When IrCoGa<sub>2</sub>(110) surface (P4/mmm) (film thickness 4.2 Å) is calculated with DFT-r2SCAN, the calculated bandgap is 0.00 eV.

When Mg at the Zn position in TiAu<sub>3</sub>Zn<sub>2</sub> (P4/mmm) (1 in every 8 substituted) is calculated with DFT-PBEsol, the density of electronic states g(E) within roughly 0.4 eV on either side of the Fermi level is 0.525 states/eV per atom, the spin polarization near the Fermi level is 5.86 % and the largest local magnetic moment (spin contribution) is 0.647 μ_B.

When O at the S position in Li<sub>2</sub>CuAsS<sub>4</sub> (I-42m) (1 in every 20 substituted) is calculated with DFT-HSE06, the calculated widest band gap in the vicinity of the Fermi level is 2.236 eV and the calculated energy separation between the highest filled and lowest empty states is 2.236 eV.

We ran PET-OMat-S (machine-learned potential) on Zr<sub>2</sub>Pt<sub>2</sub>GaBi (I-42d) and found that its incompressibility is 123 GPa.

We ran HISS on Hf<sub>4</sub>GeC<sub>2</sub>Bi(11-20) surface (P-6m2) (film thickness 6.7 Å) (remark: doubtful: it includes the strain energy of another functional's geometry) and found that its specific surface energy is 1.94 J/m².

When Si at the Ga position in La<sub>3</sub>Ga (P6<sub>3</sub>/mmc) (1 in every 6 substituted) is calculated with DFT-PBEsol, the substitution energy E<sub>sub</sub> is -0.28 eV.

When Zr<sub>2</sub>Sn<sub>2</sub>PtS<sub>10</sub> (P3m1) is calculated with HSE06+D3(BJ), the calculated widest band gap in the vicinity of the Fermi level is 1.307 eV and the calculated energy separation between the highest filled and lowest empty states is 1.307 eV.

We ran r2SCAN+D3(BJ) on ZrTi<sub>2</sub>SnSe<sub>8</sub> (P2) and found that its crystallographic density D<sub>x</sub> is 5.390 g/cm³, its average nearest-neighbor distance ⟨d<sub>NN</sub>⟩ is 2.587 Å, its cell parameter a is 6.105 Å, its b-axis length is 7.422 Å, its c is 6.374 Å and its conventional unit cell angle β is 90.33 °.

We ran DFT-HSE06 on the (001) surface of Y2Pt2In3 (C2/m) (13.6 Å film) and found that its work function φ is 3.97 eV.

We ran TM on a neutral Ta-site vacancy in Ta<sub>2</sub>TiO<sub>6</sub> (P4<sub>2</sub>/mnm) (36-atom host supercell, chemical potentials taken from the elemental phases) (remark: doubtful: it includes the strain energy of another functional's geometry) and found that its ΔE<sub>f</sub> is 0.87 eV.

We ran MACE-MPA-0 (machine-learned potential) on Pd substituting for Ni in Fe2PtNiN (P4/mmm) (1 in 6) and found that its substitution energy E<sub>sub</sub> is 0.75 eV.

We ran optPBE-vdW on Nb<sub>2</sub>GaN(11-20) surface (P6<sub>3</sub>/mmc) (film thickness 7.8 Å) (remark: doubtful: it includes the strain energy of another functional's geometry) and found that its specific surface energy is 1.98 J/m².

We ran DFT-PBEsol on ScZrRuFe(110) surface (F-43m) (film thickness 8.9 Å) and found that its specific surface energy is 2.24 J/m².

We ran DFT-r2SCAN on MgScIrNi(110) surface (F-43m) (film thickness 6.6 Å) and found that its average nearest-neighbor distance ⟨d<sub>NN</sub>⟩ is 2.611 Å, its slab thickness between the outermost nuclei is 4.700 Å and its minimum nearest-neighbour distance is 2.520 Å.

When Ga at the Si position (next to 2 Ge and 2 Si) in SnGe<sub>3</sub>Si<sub>6</sub> (I-4m2) (1 in every 30 substituted) is calculated with r2SCAN+rVV10 (remark: doubtful), the substitution energy E<sub>sub</sub> is 0.16 eV.

When In at the Sb position in Zr<sub>6</sub>PtSb<sub>2</sub> (P31m) (1 in every 12 substituted) is calculated with DFT (LDA), the density of electronic states g(E) within roughly 0.4 eV on either side of the Fermi level is 0.824 states/eV per atom.